DFT results

| formula | symmetry | system | expt. | functional | result |
|---|---|---|---|---|---|
| AsHf4N2S | P-6m2, #187 | on the lattice of Hf4AuN2S | - | r2SCAN meta-GGA | phonon-induced electrical resistivity parallel to the basal plane at 300 K 42.47 μΩ cm; phonon-limited electrical resistivity ρc at 300 K 50.63 μΩ cm; dimensionless electron–phonon coupling λel-ph 0.777; electronic MFP λe (T = 300 K) 3.626 nm |
| Ti4Ru3Al | P4/mmm | - | - | r2SCAN meta-GGA | phonon-induced electrical resistivity parallel to the basal plane at 300 K 54.23 μΩ cm; phonon-limited electrical resistivity ρc at 300 K 82.39 μΩ cm; dimensionless electron–phonon coupling λel-ph 0.435; electronic MFP λe (T = 300 K) 5.425 nm |
| Cu3Mg2Sc2Zn | P-4m2, #115 | - | - | r2SCAN meta-GGA | phonon-induced electrical resistivity parallel to the basal plane at 300 K 18.01 μΩ cm; phonon-limited electrical resistivity ρc at 300 K 18.10 μΩ cm; dimensionless electron–phonon coupling λel-ph 0.410; electronic MFP λe (T = 300 K) 6.303 nm |
| C2Ge2Ti3V | P3m1, #156 | - | - | r2SCAN meta-GGA | phonon-induced electrical resistivity parallel to the basal plane at 300 K 32.56 μΩ cm; phonon-limited electrical resistivity ρc at 300 K 58.34 μΩ cm; electronic MFP λe (T = 300 K) 4.018 nm |
| Al2CuV | P4/mmm, #123 | on the lattice of VPtAl2 | - | DFT (PBEsol) | phonon-induced electrical resistivity parallel to the basal plane at 300 K 12.57 μΩ cm; phonon-limited electrical resistivity ρc at 300 K 9.812 μΩ cm; dimensionless electron–phonon coupling λel-ph 0.142; electronic MFP λe (T = 300 K) 15.88 nm |
| AsC2InTi4 | P-6m2, #187 | - | - | r2SCAN meta-GGA | phonon-induced electrical resistivity parallel to the basal plane at 300 K 20.82 μΩ cm; phonon-limited electrical resistivity ρc at 300 K 46.34 μΩ cm; dimensionless electron–phonon coupling λel-ph 0.354; electronic MFP λe (T = 300 K) 6.903 nm |
| Si2Zr | P6422, #181 | - | Si2Zr (phase not stated): resistivity = 35 μΩ cm (single crystal, high-purity bulk) | DFT (PBEsol) | phonon-induced electrical resistivity parallel to the basal plane at 300 K 23.65 μΩ cm; phonon-limited electrical resistivity ρc at 300 K 33.45 μΩ cm; dimensionless electron–phonon coupling λel-ph 0.535; electronic MFP λe (T = 300 K) 5.503 nm |
| C2SSiV4 | P-6m2, #187 | on the lattice of Ti4SiC2S | - | r2SCAN meta-GGA | phonon-induced electrical resistivity parallel to the basal plane at 300 K 60.30 μΩ cm; phonon-limited electrical resistivity ρc at 300 K 145.0 μΩ cm; dimensionless electron–phonon coupling λel-ph 0.892; electronic MFP λe (T = 300 K) 1.705 nm |
| In2TiZn | P4/mmm, #123 | - | - | r2SCAN meta-GGA | phonon-induced electrical resistivity parallel to the basal plane at 300 K 10.68 μΩ cm; phonon-limited electrical resistivity ρc at 300 K 9.846 μΩ cm; dimensionless electron–phonon coupling λel-ph 0.169; electronic MFP λe (T = 300 K) 17.00 nm |
| CaAl2Cu4 | I4/mmm | on the lattice of CaMg2Cu4 | - | DFT (PBEsol) | phonon-induced electrical resistivity parallel to the basal plane at 300 K 14.23 μΩ cm; phonon-limited electrical resistivity ρc at 300 K 22.25 μΩ cm; dimensionless electron–phonon coupling λel-ph 0.415; electronic MFP λe (T = 300 K) 8.722 nm |
| Sr2Ni3P4 | P-4m2 | on the lattice of Ca2Ni3P4 | - | r2SCAN meta-GGA | phonon-induced electrical resistivity parallel to the basal plane at 300 K 22.89 μΩ cm; phonon-limited electrical resistivity ρc at 300 K 25.20 μΩ cm; dimensionless electron–phonon coupling λel-ph 0.340; electronic MFP λe (T = 300 K) 6.673 nm |
| AlNY3 | Pm-3m, #221 | -1.6% biaxial strain in the (111) plane | - | DFT (PBEsol) | phonon-induced electrical resistivity parallel to the basal plane at 300 K 22.11 μΩ cm; phonon-limited electrical resistivity ρc at 300 K 22.62 μΩ cm; dimensionless electron–phonon coupling λel-ph 0.206; electronic MFP λe (T = 300 K) 10.33 nm |